DFT results

Q: What does r2SCAN+rVV10 give for ZnEt2 adsorbed on Ru(0001), with a full layer of H in fcc hollows (non-dissociative adsorption, θ = 0.63 nm⁻²)?
A: The shortest nonbonded Zn···Ru distance between adsorbate Zn and surface Ru is 3.77 Å.